DFT results

[DFT (PBEsol)] Ga₂NP (P3m1), (11-20) surface plane, thickness t = 3.6 Å (remark: doubtful: it includes the strain energy of another functional's geometry): surface energy = 0.60 J/m2
[DFT (PBE)] M'-LuTaO4 (P2/c), (010) surface, 10.8 Å film (remark: doubtful: it includes the strain energy of another functional's geometry): surface energy = 0.62 J/m2
[r2SCAN meta-GGA] hexagonal ZrRuP, (10-10) surface plane, thickness t = 5.6 Å (remark: doubtful: it includes the strain energy of another functional's geometry): surface energy = 2.37 J/m2
[PET-OMat-S (machine-learned potential)] TiFe₃Co₂ (Cmmm), (100) surface plane, thickness t = 8.0 Å: surface energy = 2.32 J/m2
[SevenNet-l3i5 (machine-learned potential)] Pt₂GeSi (Pmma), (100) surface plane, thickness t = 4.9 Å: surface energy = 0.66 J/m2
[PET-OMat-S (machine-learned potential)] Ga₂AlP₂Sb (P3m1), (11-20) surface plane, thickness t = 6.0 Å: surface energy = 0.59 J/m2
[DFT-LDA] chalcopyrite CuInSe2 (I-42d), (110) surface, 4.2 Å film (remark: doubtful: it includes the strain energy of another functional's geometry): surface energy = 0.53 J/m2
[DFT (PBE)] CoNiSi4 (C2/m), (100) surface, 6.2 Å film: surface energy = 1.24 J/m2